## Ba1 Zn1(1 1 0) surface [Pm-3m]
r²SCAN results
surface energy: 0.47 J/m²

## Br3 In1 K1(11-20) surface [P-3]
r2SCAN+rVV10 results
surface energy: 0.22 J/m²

## Pd5 Y2 Zn5(0 1 1) surface [Pmmm]
r²SCAN results
surface energy: 1.37 J/m²

## In3AsP2 [Cc], (010) surface
r2SCAN+rVV10 results
surface energy: 0.76 J/m²

## Rh1 Y2 Zn1(2 0 -1) surface [P2_1/m]
r²SCAN results
surface energy: 1.08 J/m²

## Bi1 La3 O7(1 1 0) surface [Cmcm]
r²SCAN results
remark: may be polar
surface energy: 1.01 J/m²

## Lu2 O7 Sn2(3 3 1) surface [Fd-3m]
r2SCAN+rVV10 results
remark: may be polar
surface energy: 1.74 J/m²

## Ag2 K1 S4 Sb1(0 0 1) surface [I-42m]
r2SCAN+rVV10 results
surface energy: 0.31 J/m²

## Ca7TiIr16O48 [C2/m], (10-2) surface
r²SCAN results
surface energy: 0.99 J/m²

## Ag3 Bi1 Te4(0001) surface [R3m]
r2SCAN+rVV10 results
surface energy: 0.25 J/m²

## MnGa2 [P-1], (001) surface
r²SCAN results
surface energy: 0.89 J/m²

## ZnC4H2O4·2H2O [P21/c], (110) surface
r2SCAN+rVV10 results
remark: perhaps lowered by a distortion
surface energy: 0.31 J/m²